Simulation summary

## Eu2Os2PtGa10 in P4/mbm
PBE+U results
atomic volume: 18.0 Å3/atom

## Co4RuSi10 in #71
GFN1-xTB (tight binding) results
atomic volume: 14.2 Å3/atom